Computed values

* CaAl2SiSn (space group P3m1): PET-OMAD-S (machine-learned potential) G_VRH 18.85 GPa, Young's modulus (Voigt–Reuss–Hill average) 50.34 GPa, elastic stiffness coefficient c11 88.68 GPa, elastic stiffness coefficient c12 43.86 GPa, elastic stiffness coefficient c13 34.26 GPa, elastic stiffness coefficient c33 65.13 GPa
* La2Ga3C (space group #44): PET-OMAD-S (machine-learned potential) enthalpy of formation -0.29 eV/atom
* Hg4Zn2S3Se3 (space group P3m1), -2.25% biaxial strain in the (0001) plane: r2SCAN lowest q = 0 optical phonon frequency ν_opt (minus sign if imaginary) 13.39 cm⁻¹
* TaNi (space group P4/mmm), on the lattice of TaPt: HSE06 (remark: without LO-TO splitting) ω_max(Γ) 140 cm⁻¹
* SrCa4CdS6 (space group #12), using the SrCa4CdSe6 cell parameters: HISS+SOC calculated lowest direct band-gap energy E_dir 3.681 eV
* HfZrRe4 (space group #216): HSE06 density of electronic states g(E) within roughly 0.2 eV on either side of the Fermi level 0.826 states/eV per atom
* Nb2Pd3 (space group Immm): vdW-DF2 V/N 17.4 Å³/atom
* MgCdZn3Se5 (space group #160): PET-OMat-S+D3(BJ) (machine-learned potential) bulk elastic modulus 56 GPa
* Mg3ZnCd2Cl6 (space group #12): r2SCAN (remark: doubtful: it relaxed to a cell whose proportions differ from the given one's by over 8%) CBM effective mass 0.20 m_e
* Ga2AlAs3 (space group #119), (001) in-plane biaxial strain of -1%: r2SCAN unit-cell parameter a 3.974 Å, c-axis length 17.13 Å, D_calc 4.803 g/cm^3, mean nearest-neighbour distance 2.445 Å, minimum first-shell distance around As 2.445 Å, longest As bond length in the first coordination shell 2.450 Å
* Sn3S5Se (space group P31m): rVV10 enthalpy of formation -0.46 eV/atom
* Ta2W (space group I4/mmm): MACE-MPA-0 (machine-learned potential) enthalpy of formation -0.08 eV/atom
* Cs2AuAs (space group Cmcm), -1.5% biaxial strain in the (001) plane: PET-MAD-S 1.6 (machine-learned potential) V/N 36.7 Å³/atom
* MgCd7SSe7 (space group P3m1), -1% biaxial strain in the (0001) plane: HSE06 calculated electronic band gap 1.66 eV
* Ir2CoAl3 (space group P4/mmm): PBEsol transverse elastic wave velocity in the polycrystal 3.375 km s⁻¹, elastic-constant Debye temperature T_D 478.9 K
* In2Sc2AlN5 (space group #160): r2SCAN CBM effective mass 0.47 m_e
* TiMoPtCu (space group Pmmm): PBEsol V/N 14.1 Å³/atom
* NbSiC2 (space group #160): PBEsol bulk elastic modulus 201 GPa
* Zr2TaSiC4 (space group P3m1), +1.5% biaxial strain in the (11-20) plane: r2SCAN lowest q = 0 optical phonon frequency ν_opt (minus sign if imaginary) 56.33 cm⁻¹
* InGaAlVAs4 (space group #6), uniaxial strain ∥ [100]: +2.4%: PBEsol+DMFT maximum PM-phase persistent d-shell moment 2.217 Bohr magnetons, largest instantaneous d-shell magnetic moment 2.580 Bohr magnetons
* SnGe5S2Te4 (space group #8): r2SCAN unit-cell parameter a 18.91 Å, lattice parameter b 4.102 Å, c-axis length 8.738 Å, D_calc 5.458 g/cm^3, mean nearest-neighbour distance 2.689 Å, cell angle beta (conventional cell) 108.5 deg
* Ca2Co3Ag (space group #166): PBEsol enthalpy of formation 0.09 eV/atom
* HfV2B6 (space group #191): PBEsol calculated electronic band gap 0.00 eV
* Mg2Rh4ZnSi (space group #123): MACE-MPA-0 (machine-learned potential) bulk elastic modulus 157 GPa